Simulation summary

At the HSE06 level, N-doped amorphous Ga-Zn-O (one N_O, Ga:Zn = 1:2) (remark: a learned potential made the glass; not checked against measurements, and a related check on crystals missed) shows a standard deviation across sites of the reaction energy ΔE for V_O (q = 0) + ½N2 → filled vacancy (q = -1) at EF = E_CBM of 0.44 eV and a standard deviation across sites of the reaction energy ΔE for V_O (q = +2) + ½N2 → filled vacancy (q = -1) at EF = E_CBM of 0.66 eV.